First-principles data

Crystal; Symmetry; Theory; Size of the In NMR quadrupolar coupling C_Q [MHz]; Highest ν_NQR(In) [MHz]; V_zz at the Se nucleus [×10²¹ V/m²]; Se-site field-gradient asymmetry parameter
BiInSe; Pnma, No. 62; r2SCAN+rVV10; 251; 41.9; -11.1; 0.08